DFT results

Si4C12ClF15 [P1] by r2SCAN+rVV10 → formation energy per atom -2.04 eV/atom
Ge$_3$VO$_8$ [Cmmm] by DFT (r2SCAN) → density ρ 5.82 g/cm³, cohesive energy per atom 5.27 eV/atom
BaCr(BO$_3$)(CO$_3$) [R3c] by DFT-PBE → calculated energy band gap 1.81 eV
Rb$_4$NaYO$_4$ [P2$_1$2$_1$2] by DFT (r2SCAN) → density ρ 3.91 g/cm³, cohesive energy per atom 3.80 eV/atom
CaMnBi$_2$ [P4/nmm] by DFT (r2SCAN) → total magnetic moment per atom 0.00 Bohr magnetons per atom
C8H6O4S2 [P-1] by r2SCAN+D4 → calculated energy band gap 1.61 eV
MoRu2H3 [P3m1] by DFT (r2SCAN) → density ρ 10.28 g/cm³, cohesive energy per atom 4.15 eV/atom, electronic DOS g(E$_F$) 0.48 per eV per atom
MgRh$_2$Se$_4$ [Fd-3m] by DFT (r2SCAN) → density ρ 6.05 g/cm³, E$_{compound}$ − E$_{competing}$ phases 32 meV per atom, cohesive energy per atom 4.00 eV/atom
Li$_3$TlO$_2$ [P-3m1] by r2SCANh → calculated energy band gap 2.33 eV
K$_2$Mn$_3$Br$_2$Cl$_6$ [R-3m] by r2SCAN+U+rVV10 → formation energy per atom -1.75 eV/atom
Y$_2$RuZn$_3$ [Cmcm] by DFT (r2SCAN) → calculated energy band gap 0.00 eV
Na$_2$BiRuO$_6$ [R-3] by DFT (r2SCAN) → E$_{compound}$ − E$_{competing}$ phases 37 meV per atom